DFT results

PBEsol+DMFT run on Ir3Cr (space group Pm-3m, cubic), under +2.25% shear between [110] and [001] finished: maximum long-time d-shell magnetic moment in the paramagnetic phase = 0.979 μB, maximum equal-time d-shell moment = 2.243 μB, quasiparticle mass renormalization = 1.690